DFT results

| compound | symmetry | system | theory | remark | result |
|---|---|---|---|---|---|
| tetragonal SnTi4Te8 | I-4m2 | - | r²SCAN | - | N(E) within ~0.4 eV of E_F 0.546 states/eV per atom; degree of spin polarisation around E_F 79.13 %; maximum atom-resolved spin moment 0.865 Bohr magnetons |
| orthorhombic SnNi2Sc5 | Fmmm | Ni_Sn[0] defect, supercell of 32 atoms | HSE | - | N(E) within ~0.4 eV of E_F 0.868 states/eV per atom |
| tetragonal AgAuMg2 | P4/mmm | - | r2SCAN-L | - | N(E) within ~0.4 eV of E_F 0.285 states/eV per atom |
| A15 niobium-germanium | Pm-3n | Mg_Nb defect, 8.33% Mg doping | HSE | - | N(E) within ~0.4 eV of E_F 0.608 states/eV per atom |
| Co2Pt2NiAl5 | Amm2 | - | GGA-PBEsol | - | N(E) within ~0.4 eV of E_F 0.515 states/eV per atom; degree of spin polarisation around E_F 1.87 %; maximum atom-resolved spin moment 0.363 Bohr magnetons |
| orthorhombic Rh5V | Amm2 | - | GGA-PBEsol | - | N(E) within ~0.4 eV of E_F 1.115 states/eV per atom |
| trigonal In6AuSr2 | P-3m1 | Sn_In defect, sublattice concentration 1/36 | HSE | - | N(E) within ~0.4 eV of E_F 0.425 states/eV per atom |
| orthorhombic Co7Ge | Pmm2 | Co_Ge[0] defect, supercell of 32 atoms | GGA-PBEsol | - | N(E) within ~0.4 eV of E_F 1.059 states/eV per atom; degree of spin polarisation around E_F -50.14 %; total spin moment per cell 42.27 Bohr magnetons; maximum atom-resolved spin moment 1.624 Bohr magnetons |
| tetragonal Al5Co4Fe | P4/mmm | V_Al[0] defect (site 2 of 3), supercell of 40 atoms | GGA-PBEsol | - | N(E) within ~0.4 eV of E_F 0.577 states/eV per atom; degree of spin polarisation around E_F -26.33 %; total spin moment per cell 4.492 Bohr magnetons; maximum atom-resolved spin moment 1.257 Bohr magnetons |
| Ru3CuAl4 | P4/mmm | - | GGA-PBEsol | - | N(E) within ~0.4 eV of E_F 0.412 states/eV per atom; Voigt–Reuss–Hill shear modulus 105.3 GPa; Young's modulus E in the Hill approximation 267.7 GPa; elastic stiffness c11 353.1 GPa; elastic stiffness c12 91.57 GPa; elastic stiffness c13 141.7 GPa |
| cubic GaFeMnCr | F-43m | Cr_Mn[0] defect, supercell of 32 atoms | GGA-PBEsol | - | N(E) within ~0.4 eV of E_F 1.000 states/eV per atom; degree of spin polarisation around E_F -10.22 %; total spin moment per cell 0.885 Bohr magnetons; maximum atom-resolved spin moment 0.283 Bohr magnetons |
| tetragonal Tl2PdF5 | P4/mmm | V_F[0] defect (1-fold site), supercell of 32 atoms | r²SCAN | - | N(E) within ~0.4 eV of E_F 0.165 states/eV per atom |
| rhombohedral Mo7Ti | R-3m | Mo_Ti[0] defect, supercell of 32 atoms | SG4 | - | N(E) within ~0.4 eV of E_F 0.537 states/eV per atom |
| monoclinic VTa2TiSi8 | C2 | H_i[0] defect, supercell of 36 atoms | HSE | - | N(E) within ~0.4 eV of E_F 0.325 states/eV per atom |
| hexagonal GaCo2Hf | P63/mmc | W_Hf defect, 25% W doping | HSE | - | N(E) within ~0.4 eV of E_F 0.497 states/eV per atom |
| orthorhombic SnNiPt3Pd3 | Amm2 | - | SOGGA | doubtful: the average over energy may be far from the value at the Fermi level itself, and can even change the other way | N(E) within ~0.4 eV of E_F 1.243 states/eV per atom |